Simulation summary

rMS-RPBEl predicts that La2AuZn3 (space group #25) has an average DOS within approximately ±0.4 eV of the Fermi level of 0.844 states/eV per atom.
PET-OMat-S (machine-learned potential) gives Mg2ZnCd3Se2Te4 (space group C2) an isotropic shear modulus μ (Hill approximation) of 15.36 GPa, an E_VRH of 40.66 GPa, a highest zone-center phonon frequency of the computed cell of 260.5 cm-1, a ΔE_mix vs. Imm2 MgZn2SeTe2 and Imm2 MgCd2SeTe2 of 0.958 meV atom⁻¹, a Poisson's ratio νH in the Hill approximation of 0.324 and a longitudinal acoustic velocity (polycrystalline average) of 3.494 km/s.
LDA gives Hf2ZrS2Se4 (space group C2/m) (-3% biaxial strain in the (001) plane) (remark: doubtful: the gap is so narrow that the bands may be crossed or inverted) a computed band-gap energy of 0.11 eV.
PET-MAD-S 1.6 (machine-learned potential) predicts that Ba2Ga (space group I4/mmm) has an E_f of -0.34 eV per atom.